First-principles data

[DD-PBE0 on HSE06 geometries] 4H-SiC (P63mc), Ga on Si's site next to interstitial H, 4H polytype, charge -1, spin 1/2, on the quasi-cubic site of Si, about Cs symmetry, nucleus: Si with 4 C at 1.88 to 1.89 Å, 3.97 Å from the atom with the most spin (remark: this charge is never the stable one; the isotropic part lacks core polarization): A_iso(²⁹Si) = -29.5 MHz, axial component b of the ²⁹Si hyperfine tensor (A∥ = a + 2b) = -3.20 MHz
[PBEsol on HSE06 geometries] β-Si3N4 (P63/m), interstitial Ir, charge -2, spin 1/2, about C3h symmetry, nucleus: Si with 4 N at 1.78 to 1.86 Å and 1 Ir at 2.45 Å, 2.45 Å from the atom with the most spin, mean of 3 alike (remark: this charge is never the stable one; the isotropic part lacks core polarization): A_iso(²⁹Si) = -2.32 MHz, axial component b of the ²⁹Si hyperfine tensor (A∥ = a + 2b) = -3.67 MHz